| crystal | system | method | remark | excess stress per surface in the direction of the 4.90 Å cell edge (positive values tensile) [N/m] | excess stress per surface transverse to the 4.90 Å cell edge (positive values tensile) [N/m] | abs. excess shear stress (per face, along the 4.90 Å cell axis) [N/m] |
|---|---|---|---|---|---|---|
| a free-standing (001) film of 2 cation layers cut from non-polar orthorhombic (Pbcn) HfO2 | indexed on a 4.9 × 5.7 × 5.2 Å cell, bare | r2SCAN+rVV10 | not checked against measurements; the film left that phase as it relaxed, and what it became depends on the search | 0.34 | 3.40 | 4.89 |